DFT results

C_O with added H near the a-Al2O3/a-InGaZnO4 interface, 0.1 Å into the amorphous InGaZnO4 from interface 2; HISS (remark: one site in one model; shallow levels aren't counted; the passivant doesn't stay bonded at the defect; the defect moves or rebonds away from this site; includes a wider rearrangement of the stack; its depth differs with its charge); equilibrium charge state for E_F = E_VBM of a-InGaZnO4: 7 e; defect charge state with the Fermi level at the conduction band edge of amorphous InGaZnO4: -1 e
substitutional nitrogen (N_O) near the interface in an amorphous SiO2-on-InGaZnO4 stack, both layers amorphous, 6.3 Å into the amorphous InGaZnO4 from interface 2; TASK (remark: one site in one model; shallow levels aren't counted; includes a wider rearrangement of the stack; a more oxidized form may be more stable; its depth differs with its charge); equilibrium charge state for E_F = E_VBM of a-InGaZnO4: 5 e; defect charge state with the Fermi level at the conduction band edge of amorphous InGaZnO4: -1 e